Computed values

1. MgCdPI [P3m1]: PBE+D3(BJ) polycrystalline shear modulus in the Voigt-Reuss-Hill approximation 6.89 GPa, E_VRH 19.03 GPa, elastic constant C11 68.49 GPa, elastic constant C12 36.95 GPa, elastic constant C13 7.96 GPa